Computed values

Calculations on the band of the O-H stretch of OH bonded to Hf (the lower in wavenumber of 2 such; one mode per cell) at the reacting site after the step O-HfCl2(OH)* + H2O → O-HfCl(OH)2* + HCl (earlier: HfCl4 binds at O-H and loses Cl as HCl, then H2O replaces the grafted group's Cl with OH, releasing HCl) on α-cristobalite SiO2(101) slab bearing 4.9 single silanols (≡Si-OH) per square nanometer of surface (1.6 nm² cell) with rev-vdW-DF2 (remark: the product may have lower forms) yield a mean length of the stretching bonds of 0.972 Å.